We ran PBEsol ΔSCF on r2SCAN+rVV10 geometries on a surface Cu atom (bonded to 9 Cu, and to 2 O and Ru of the adsorbate; 0.2 Å below the adsorbate-free surface's top heavy atom) beside the adsorbed product of the step RuO4 → RuO3* + O* on adsorbate-free Cu(111) (surface coverage 1.14 nm⁻²) (remark: its lab check passed, but had no case like this; the product may have lower forms) and found that its EB(Cu 2p3/2) (EF = 0, calibrated to one experimental line) is 932.69 eV and its Cu 2p3/2 binding energy shift relative to the substrate peak is -0.12 eV.